Relaxed structures from a DFT study of Y on La's site next to interstitial H in La2O3 (P-3m1)

They can include metastable forms, forms that only their symmetry keeps from distorting, and reference structures, such as a clean host or a free molecule. Many lattices were held, and may come from another functional. Learned potentials proposed many of the starting structures, and made any amorphous part.

A supercell with the defect (1 H, 47 La, 72 O and 1 Y atoms, charge -1), relaxed in r2SCAN:
121
Lattice="0 13.6321 0 11.8057 -6.816 0 0 -6.816 -12.254" pbc="T T T"
O 9.832 -10.237 -12.248
O 3.956 -6.797 -12.246
O 9.851 -3.407 -12.206
La 9.834 -8.016 -10.752
La 3.955 -4.542 -10.761
La 5.921 -7.916 -10.746
La 0.001 -4.567 -10.743
La 7.914 -4.531 -10.678
La 11.738 -4.513 -10.676
La 9.826 -1.216 -10.675
La 1.948 -1.134 -10.745
La 5.85 -1.119 -10.75
La 3.913 2.295 -10.742
La 7.872 2.257 -10.746
La 2.009 5.701 -10.742
O 7.848 -9.098 -10.073
O 9.833 -5.801 -10.129
O 1.98 -5.671 -10.072
O 5.896 -5.666 -10.07
O 0.001 -2.291 -10.07
O 3.918 -2.28 -10.072
O 7.759 -2.235 -10.121
O 1.961 1.142 -10.102
O 5.888 1.141 -10.09
O 9.836 1.119 -10.102
O 0.087 4.595 -10.096
O 3.965 4.561 -10.062
H 9.788 -3.441 -9.147
O 9.833 -7.951 -8.269
O 5.907 -7.854 -8.282
O 3.981 -4.581 -8.314
O 0.009 -4.543 -8.295
O 1.981 -1.151 -8.291
O 5.912 -1.151 -8.254
O 0.084 2.206 -8.253
O 3.949 2.292 -8.296
O 7.864 2.291 -8.306
O 7.704 -4.668 -8.236
O 9.815 -1.042 -8.246
O 1.969 5.679 -8.241
Y 5.817 -5.686 -7.72
La 9.81 -5.617 -7.7
La 7.921 -2.365 -7.703
La 11.737 -2.315 -7.684
La 0.001 -2.263 -7.627
La 3.954 -2.312 -7.635
La 2.014 1.112 -7.628
La 5.917 1.133 -7.636
La 9.833 1.181 -7.626
La 3.958 4.571 -7.631
La 7.85 4.581 -7.634
La 1.981 7.958 -7.636
O 5.857 -3.564 -6.15
O 1.981 -3.426 -6.153
O 9.819 -3.436 -6.172
O 5.914 3.44 -6.151
O 4.055 6.905 -6.184
O 7.832 -6.836 -6.058
O 0.03 -0.039 -6.083
O 3.957 0.017 -6.123
O 11.791 0.022 -6.083
O 7.863 0.067 -6.073
O 1.98 3.39 -6.084
O 9.839 3.409 -6.111
La 7.841 -4.584 -4.663
La 9.842 -7.956 -4.62
La 3.971 -4.567 -4.648
La 1.968 -1.143 -4.62
La 5.907 -1.106 -4.64
La 9.818 -1.12 -4.639
La 0 2.248 -4.636
La 3.924 2.29 -4.622
La 7.88 2.277 -4.602
La 1.928 5.66 -4.64
La 5.925 5.708 -4.64
La 0.008 9.071 -4.602
O 9.835 -5.691 -3.965
O 3.951 -2.276 -3.987
O 7.852 -2.284 -4.008
O 11.781 -2.282 -3.982
O 1.97 1.129 -3.958
O 5.901 1.156 -3.953
O 3.93 4.569 -3.991
O 1.975 7.934 -3.971
O 9.842 1.137 -3.929
O 7.876 4.545 -3.934
O 5.909 7.943 -3.904
O 0.012 11.344 -3.942
O 11.798 -4.551 -2.189
O 7.877 -4.545 -2.182
O 1.981 -1.138 -2.18
O 5.902 -1.124 -2.201
O 9.817 -1.144 -2.186
O 3.925 2.283 -2.184
O 1.948 5.668 -2.203
O 5.899 5.675 -2.161
O 9.848 5.67 -2.157
O 3.931 9.081 -2.17
O 7.883 2.275 -2.145
O 0.005 9.08 -2.144
La 9.831 -5.692 -1.511
La 3.944 -2.287 -1.534
La 7.85 -2.281 -1.543
La 11.795 -2.278 -1.526
La 1.958 1.139 -1.518
La 5.905 1.149 -1.506
La 9.84 1.116 -1.488
La 3.927 4.549 -1.535
La 7.861 4.555 -1.496
La 1.972 7.939 -1.511
La 5.911 7.953 -1.503
La 0.02 11.363 -1.496
O 5.902 -3.4 -0.032
O 11.803 -0.059 -0.03
O 0.047 0.014 -0.022
O 7.84 -0.022 -0.013
O 1.946 3.41 -0.017
O 5.86 3.4 -0.022
O 3.899 6.8 -0.006
O 7.855 6.827 -0.025
O 2.011 10.253 -0.007
